crystal & space group & theory & g(EF) [per eV per atom] \\
\hline
tetragonal Rh₃MgSc₄ & P4/mmm, No. 123 & r2SCAN meta-GGA & 0.70 \\
Sr3Ga3Al2 & Cmcm & r2SCAN meta-GGA & 0.30 \\
tetragonal Ir₄Zr₃Li & I4/mmm, No. 139 & r2SCAN meta-GGA & 0.34 \\
tetragonal Zn₂AuHf & P4/mmm, No. 123 & r2SCAN meta-GGA & 0.59 \\
tetragonal antiperovskite Cr₃AsN & - & r2SCAN meta-GGA & 0.53 \\
NiV2S4 & Fd-3m & r2SCAN meta-GGA & 0.80 \\
ZrTiCSb & P-3m1 & r2SCAN meta-GGA & 0.65 \\
tetragonal In₃AuCa₄ & P4/mmm, No. 123 & r2SCAN meta-GGA & 0.49 \\
trigonal Sc₂LaS₃ & P-3m1, No. 164 & r2SCAN meta-GGA & 0.55 \\
orthorhombic Pt₃Rh₄ & Imm2, No. 44 & r2SCAN meta-GGA & 1.49 \\
monoclinic AlIn₅ & Cm, No. 8 & r2SCAN meta-GGA & 0.43 \\
cubic ZnIrScY & F-43m, No. 216 & r2SCAN meta-GGA & 0.53 \\
Rh2GeSi & Pmn21 & r2SCAN meta-GGA & 0.38 \\
cubic Bi₃Sr & Pm-3m, No. 221 & r2SCAN+rVV10 & 0.42 \\
orthorhombic In₃Mg₄ & Immm, No. 71 & r2SCAN meta-GGA & 0.37 \\
orthorhombic Sn₄Cu₄Ti₃ & Immm, No. 71 & r2SCAN meta-GGA & 0.37 \\
monoclinic Zn₄Rh₂Ba₃ & C2/m, No. 12 & r2SCAN meta-GGA & 0.47 \\
monoclinic Ga₄Ag₃ & C2/m, No. 12 & r2SCAN meta-GGA & 0.29 \\
cubic Pd₇Ca & Fm-3m, No. 225 & r2SCAN meta-GGA & 1.44 \\
rhombohedral WV₄ & R-3m, No. 166 & r2SCAN meta-GGA & 1.25 \\
orthorhombic AlMn₂Si & Pmmm, No. 47 & r2SCAN meta-GGA & 0.38 \\
NiRh2In3 & P-3m1 & r2SCAN meta-GGA & 0.50 \\
tetragonal PdMnSc₂C & P4/mmm, No. 123 & r2SCAN meta-GGA & 0.44 \\
tetragonal GaIrCoNb & I-4m2, No. 119 & r2SCAN meta-GGA & 0.24 \\